DFT results

Compound; Symmetry; Case; Method; Volume [Å³/atom]
CrW2Ni9; P-3m1; -; PBEsol; 11.4
Co4AlIn2Ge; Pmmm; +4.5% (001) biaxial strain; r2SCAN+rVV10; 14.0
ordered Ga0.5Al0.5P0.5Sb0.5; Pmc21; -; HSE06; 24.5
SnPbGe2Te6; P312; +1% (0001) biaxial strain; rVV10; 34.1